Simulation summary

At the LAK on r²SCAN geometries level, O-doped GaAlAs2 (P-4m2, 3.12% of As sites substituted, 6.8×10²⁰ cm⁻³) (chemically ordered alloy, neutral supercell dopants, host r2SCAN lattice constants, m site symmetry, SOC neglected) (remark: not checked against measurements; another form is close in energy, and other methods may prefer it; other states lie between the host-like edges) shows a computed doped-minus-undoped band gap difference using the host-like band edges of 0.055 eV.

At the r²SCAN on r²SCAN+rVV10 geometries level, 2H-MoS2 (P63/mmc) substitutionally doped with tungsten to 7.7×10²⁰ cm⁻³ (4.17% of the molybdenum sites) (non-SOC calculation, bulk layered phase, ordered array of charge-neutral dopants, undoped lattice constants from r2SCAN+rVV10) (remark: the same calculation in HSE06 missed its lab check) shows a computed doped-minus-undoped band gap difference using the host-like band edges of 0.002 eV.